Calculated properties

DFT (PBEsol) gives Pt₂Si₃ (101̄0) (P6₃/mmc) (6.8 Å film) a work function φ of 4.85 eV.
HSE03 predicts that neutral lithium on the aluminum site (LiAl) in Li₂PtAl (F4̄3m) (64-atom cell) (remark: doubtful) has an electronic density of states near the Fermi level (within about 0.4 eV) of 0.314 states/eV per atom.